Formula & Space group & Functional & Result \\
\hline
Ca2MnO3 & I4/mmm & r²SCAN+U shifted to the HSE06 gap & long-wavelength refractive index 1.91; high-frequency dielectric constant 3.66; n(589 nm) 1.95; optical birefringence (λ → ∞) 0.006; birefringence at 589 nm 0.010; Abbe coefficient 34 \\
CsLiMgPo2 & I-4m2 & r²SCAN+rVV10 shifted to the HSE06 gap & long-wavelength refractive index 2.38; high-frequency dielectric constant 5.68; n(589 nm) 2.62; optical birefringence (λ → ∞) 0.004; birefringence at 589 nm 0.020; direct absorption onset at α = 1 μm⁻¹ 2.36 eV \\
Fr2SiF6 & Fm-3m & r²SCAN shifted to the HSE06 gap & long-wavelength refractive index 1.45; high-frequency dielectric constant 2.11; n(589 nm) 1.46; Abbe coefficient 99; direct absorption onset at α = 1 μm⁻¹ 9.21 eV; calculated onset energy in excess of the band gap E$_g$ 0.51 eV \\
Ca$_3$Y$_2$UAs$_6$ & C2/m, No. 12 & r²SCAN+rVV10 shifted to the HSE06 gap & long-wavelength refractive index 3.45; high-frequency dielectric constant 11.9; n(589 nm) 4.86; optical birefringence (λ → ∞) 0.221; birefringence at 589 nm 0.585; direct absorption onset at α = 1 μm⁻¹ 1.36 eV \\